Calculated properties

When a neutral vacancy on the aluminum sublattice in Zr₃Al₂N in P4₁32 (Al-rich limit) is calculated with DFT (r2SCAN), the formation energy E_f is 3.14 eV. When Zn₁₆Hf₇MoO₃₂ in C2/m is calculated with r²SCANh (remark: the magnetic order is undecided), the magnetization M is 0.04 μ_B/atom. We ran DFT (r2SCAN) on BaZn₂As₂ in P3̄m1 and found that its modulus of rigidity is 35 GPa and its Young's modulus (Y) is 87 GPa. We ran DFT (r2SCAN) on Mn₇GeN₂ in P4/mmm and found that its maximum on-site magnetic moment is 4.07 μB, its μ0M is 0.24 T, its absolute value of the spin polarization at EF is 18 % and its energy change from FM to the most stable non-FM ordering is -120 meV per magnetic atom. We ran HSE06+D3 on Cu₂In₂Te₃S in C2 and found that its calculated VBM–CBM gap is 1.16 eV. We ran HSEsol on MoIn₁₅As₁₆ in Fmm2 and found that its formation enthalpy is -0.25 eV per atom. When the (10-10) surface of BaY6Si3B6O24F2 in P3m1 is calculated with DFT (r2SCAN) (remark: may be polar), the surface formation energy is 1.68 J m⁻². We ran r²SCAN, with faces that a learned potential relaxed and DFT didn't on TaRhSi in Pnma and found that its 5 nm particle formation energy from slabs optimized with a machine learning potential rather than DFT is -0.552 eV per atom. When zinc-blende CdSe in F-43m is calculated with DD-RSH-CAM with spin-orbit coupling, the calculated energy by which the lowest direct gap exceeds the band gap with the DD-RSH-CAM functional is 0.00 eV. When a (114)-oriented scandium disilicide surface in I4₁/amd is calculated with DFT (r2SCAN), the surface formation energy is 1.17 J m⁻². We ran DFT (r2SCAN) on Mg2Ni4C in I41/amd and found that its modulus of rigidity is 70 GPa and its Young's modulus (Y) is 181 GPa. When Dy₄HgSe₂ in R3̄m is calculated with r²SCAN+rVV10, the ρ is 9.16 g/cm3, the energy relative to competing phases is 90 meV per atom and the density of states at the Fermi energy is 0.43 per eV per atom. We ran r²SCAN+rVV10 on Ba5As2O2 in C2/m and found that its magnetization M is 0.00 μ_B/atom. We ran hybrid DFT (HSE06) on NaTbO₂ in I4₁/amd (remark: 4f levels left out) and found that its calculated minimum vertical gap between the valence and conduction bands is 5.68 eV. When the (001) surface of CePd5As in P4/mmm is calculated with DFT (r2SCAN), the surface formation energy is 0.88 J m⁻². We ran r²SCAN+rVV10, against HSE06's band edges on interstitial Cl in AgCu3In4Te8 in P1 and found that its donor ionization energy ΔED from the conduction band edge is 0.85 eV, its EA − EV is 0.42 eV and its ionisation energy of the defect's deepest level with respect to the closer band edge is 0.42 eV. When K2TeSe3 in P21/c is calculated with DFT (r2SCAN), the formation enthalpy is -0.85 eV per atom. When Cd₂OS in I4̄2d is calculated with hybrid DFT (HSE06), the magnetization M is 0.00 μ_B/atom. We ran r²SCAN+rVV10 on AgIn₃P₂Se₂ in P4̄m2 and found that its ρ is 5.26 g/cm3, its energy relative to competing phases is 12 meV per atom and its atomisation energy per atom is 3.37 eV per atom. When a (110)-oriented eta-carbide-type Ti₃Zn₃O surface is calculated with DFT-PBEsol, the surface formation energy is 1.96 J m⁻². When the (110) surface of TiSb2 in I4/mcm is calculated with r²SCAN+rVV10, the surface formation energy is 1.19 J m⁻². We ran DFT (r2SCAN) on scandium chromite in R3̄ and found that its cell volume per atom is 10.7 Å³ per atom. We ran DFT (r2SCAN) on Fe₁₃Co₃ in P4/mmm and found that its cell volume per atom is 11.5 Å³ per atom. When Mg₂Ge₃O₈ in P4₃32 is calculated with hybrid DFT (HSE06), the calculated minimum vertical gap between the valence and conduction bands is 5.40 eV. We ran r²SCAN+rVV10 on Mg₂SnSe₄ in Pnma and found that its ρ is 4.60 g/cm3, its energy relative to competing phases is 10 meV per atom and its atomisation energy per atom is 3.57 eV per atom. When SnGeS₂ in Pmc2₁ is calculated with optB86b-vdW, the magnetization M is 0.00 μ_B/atom. We ran RPBE on a (001)-oriented CuGeAs₂ surface in I4̄2d (remark: on (001), nearest to As and Ge, at a higher saddle than the lowest, with the bond at 1.38 Å) and found that its transition-state energy ETS for dissociative adsorption of O₂ with the RPBE functional is 0.239 eV. When a (110)-oriented D1a WNi₄ surface (spin polarization neglected) is calculated with DFT (r2SCAN), the E_vac − EF is 4.51 eV. When Hf₄Al₃C₆ in P6₃/mmc is calculated with DFT (r2SCAN), the modulus of rigidity is 178 GPa and the Young's modulus (Y) is 419 GPa. We ran hybrid DFT (HSE06) on tetragonal yttrium digermanate and found that its calculated VBM–CBM gap is 5.87 eV. We ran DFT (r2SCAN) on the (130) surface of CaHf4N6 in Cmcm and found that its surface formation energy is 1.55 J m⁻². When HfTaN3 in Pnma is calculated with DFT (r2SCAN), the ρ is 12.74 g/cm3, the energy relative to competing phases is 87 meV per atom, the atomisation energy per atom is 7.20 eV per atom and the density of states at the Fermi energy is 0.07 per eV per atom.